First-principles data

Ti2V3Pd [R-3m, rhombohedral] by MACE-MPA-0 (machine-learned potential) -> lowest zone-center optical phonon frequency (negative if imaginary) 112.9 1/cm
Y2Co2In [Immm, orthorhombic] by PBEsol -> lowest zone-center optical phonon frequency (negative if imaginary) 117.2 1/cm
CoNi5 [P4/mmm, tetragonal] by MEAM (force field) -> lowest zone-center optical phonon frequency (negative if imaginary) 109.7 1/cm
scheelite lutetium niobate [I4_1/a, tetragonal] by SevenNet-l3i5 (machine-learned potential) -> lowest zone-center optical phonon frequency (negative if imaginary) 97.80 1/cm